We ran BEEF-vdW + harmonic transition-state theory on rescaled rev-vdW-DF2 geometries and vibrations on diffusion of Cl toward the bulk at the Ni/Si-terminated NiSi(111) surface (axes b < a < c, 1.3 Cl atoms/nm², from its most stable site on the surface to that 2.15 to 4.3 Å deep) (remark: not checked against measurements; a whole plane shifted sideways, so it may depend on the slab's size; rough, as the saddle is mainly a motion of other atoms; the saddle leads to a state with a displaced host atom) and found that its log10 k (k in s⁻¹) at 200 °C is -62.1, its log10 k (k in s⁻¹) at 300 °C is -49.2 and its log10 k (k in s⁻¹) at 400 °C is -40.1.

When inward diffusion of H into Si-terminated hexagonal MoSi₂(101̄1) (1.4 H atoms/nm², from its most stable site on the surface to that up to 2.15 Å deep, no tunneling) is calculated with r²SCAN+rVV10 + harmonic transition-state theory on rescaled rev-vdW-DF2 geometries and vibrations (remark: not checked against measurements), the log10 k (k in s⁻¹) at 200 °C is 1.0, the log10 k (k in s⁻¹) at 300 °C is 3.2 and the log10 k (k in s⁻¹) at 400 °C is 4.8.

When inward hopping of B at the Ru (101̄0) facet (1.4 B atoms/nm², from its most stable site up to 2.15 Å deep to that 2.15 to 4.3 Å deep) is calculated with RPBE + harmonic transition-state theory on rescaled rev-vdW-DF2 geometries and vibrations (remark: not checked against measurements; a host atom moved far off its site), the log10 k (k in s⁻¹) at 200 °C is -13.0, the log10 k (k in s⁻¹) at 300 °C is -8.5 and the log10 k (k in s⁻¹) at 400 °C is -5.3.

We ran BEEF-vdW + harmonic transition-state theory on rescaled rev-vdW-DF2 geometries and vibrations on O diffusing inward at the Si-terminated C49-TiSi₂(021) surface (axes a < c < b, the most weakly bound atom of an adsorbed layer of 4.9 O atoms/nm² (4 per cell), with the others left on the surface, from its most stable site up to 2.37 Å deep to that 2.37 to 4.73 Å deep) (remark: not checked against measurements; the real surface would probably be partly covered by its own adatoms) and found that its log10 k (k in s⁻¹) at 200 °C is -6.7, its log10 k (k in s⁻¹) at 300 °C is -3.3 and its log10 k (k in s⁻¹) at 400 °C is -0.9.

When near-surface N out-diffusion in W(110) (the most weakly bound atom of an adsorbed layer of 10.5 N atoms/nm² (6 per cell), with the others left on the surface, from its most stable site 2.15 to 4.3 Å deep to that up to 2.15 Å deep) is calculated with r²SCAN+rVV10 + harmonic transition-state theory on rescaled rev-vdW-DF2 geometries and vibrations (remark: not checked against measurements), the log10 k (k in s⁻¹) at 200 °C is -1.4, the log10 k (k in s⁻¹) at 300 °C is 1.1 and the log10 k (k in s⁻¹) at 400 °C is 2.9.